First-principles data

| crystal | space group | functional | volume [Å³/atom] |
|---|---|---|---|
| dhcp FeH | P63/mmc | r2SCAN | 6.8 |
| CuMo2O7 | P2/c | r2SCAN+U | 15.3 |